Simulation summary

At the TASK level, interstitial O atom in the vicinity of the a-Al₂O₃/a-SiO₂ interface (0.3 Å into the amorphous SiO2 from interface 2, bonded to 1 Al + 1 O + 1 Si at charge 0, bonded to 3 Al at charge -2) (remark: one site in one model; its depth differs with its charge; the same calculation in HSE06 missed its lab check) shows a defect level (0/-2) above E_V of a-Al₂O₃ of 0.98 eV.